Simulation summary

crystal  space group  functional  result
tetragonal AgNaC2  P4/mmm, no. 123  vdW-DF2  elastic stiffness c13 4.83 GPa; elastic stiffness c33 297.9 GPa; elastic stiffness c44 3.39 GPa; VRH Poisson's ratio 0.295
tetragonal CdCu2SiSe4  I-42m, no. 121  LDA  elastic stiffness c13 62.82 GPa; elastic stiffness c33 93.49 GPa; elastic stiffness c44 37.94 GPa; VRH Poisson's ratio 0.335; longitudinal sound velocity vl (polycrystalline) 4.465 km s⁻¹; transverse elastic wave velocity in the polycrystal 2.222 km s⁻¹
rhombohedral Ga2CuLa  R-3m, no. 166  PBEsol  elastic stiffness c13 50.45 GPa; elastic stiffness c33 117.0 GPa; elastic stiffness c44 53.15 GPa; ħω_p (directional average) 4.416 eV; in-plane Drude plasma frequency 4.817 eV; c-axis unscreened plasma energy 3.478 eV
trigonal Nb2HfSrO8  P-3m1, no. 164  PBEsol  elastic stiffness c13 40.48 GPa; elastic stiffness c33 104.7 GPa; elastic stiffness c44 11.09 GPa; VRH Poisson's ratio 0.383; longitudinal sound velocity vl (polycrystalline) 4.521 km s⁻¹; transverse elastic wave velocity in the polycrystal 1.969 km s⁻¹
rhombohedral ordered In0.2Ga0.8N  R3m, no. 160  PBEsol  elastic stiffness c13 87.84 GPa; elastic stiffness c33 365.0 GPa; elastic stiffness c44 73.36 GPa; VRH Poisson's ratio 0.282; empirically estimated Vickers hardness 13.32 GPa; longitudinal sound velocity vl (polycrystalline) 6.771 km s⁻¹
rhombohedral ordered Ba0.5Sr0.5TeO4  R-3, no. 148  HISS+SOC  elastic stiffness c13 31.35 GPa; elastic stiffness c33 37.28 GPa; elastic stiffness c44 28.71 GPa; VRH Poisson's ratio 0.357; longitudinal sound velocity vl (polycrystalline) 3.315 km s⁻¹; transverse elastic wave velocity in the polycrystal 1.564 km s⁻¹
tetragonal ordered Cd0.8Zn0.2S  I-4m2, no. 119  PBEsol  elastic stiffness c13 57.10 GPa; elastic stiffness c33 81.68 GPa; elastic stiffness c44 28.44 GPa; VRH Poisson's ratio 0.360; longitudinal sound velocity vl (polycrystalline) 4.365 km s⁻¹; transverse elastic wave velocity in the polycrystal 2.042 km s⁻¹
LaFI2  P63/mmc  rVV10  elastic stiffness c13 11.31 GPa; elastic stiffness c33 32.80 GPa; elastic stiffness c44 8.32 GPa; VRH Poisson's ratio 0.289
tetragonal ordered CdS0.25Se0.5Te0.25  P-4m2, no. 115  PBEsol  elastic stiffness c13 45.72 GPa; elastic stiffness c33 61.55 GPa; elastic stiffness c44 21.83 GPa; VRH Poisson's ratio 0.364; longitudinal sound velocity vl (polycrystalline) 3.606 km s⁻¹; transverse elastic wave velocity in the polycrystal 1.669 km s⁻¹
Ga2Al4P5As  P3m1  PBEsol  elastic stiffness c13 43.28 GPa; elastic stiffness c33 163.9 GPa; elastic stiffness c44 40.93 GPa; VRH Poisson's ratio 0.265; empirically estimated Vickers hardness 7.031 GPa; longitudinal sound velocity vl (polycrystalline) 6.760 km s⁻¹
tetragonal RuNb2  I4/mmm, no. 139  HSEsol  elastic stiffness c13 164.4 GPa; elastic stiffness c33 388.7 GPa; elastic stiffness c44 77.45 GPa; VRH Poisson's ratio 0.366; longitudinal sound velocity vl (polycrystalline) 5.946 km s⁻¹; transverse elastic wave velocity in the polycrystal 2.735 km s⁻¹
trigonal RhLiNa2H6  P-3m1, no. 164  AM05  elastic stiffness c13 -2.34 GPa; elastic stiffness c33 63.41 GPa; elastic stiffness c44 6.32 GPa; VRH Poisson's ratio 0.203; longitudinal sound velocity vl (polycrystalline) 4.054 km s⁻¹; transverse elastic wave velocity in the polycrystal 2.474 km s⁻¹